DFT results

N diffusion along the Σ3 (112)[1-10] symmetric tilt grain boundary in bcc Mo by RPBE (remark: the same calculation in r2SCAN missed its lab check) => E<sub>seg</sub> relative to the most stable bulk Mo site (negative = bound) -1.34 eV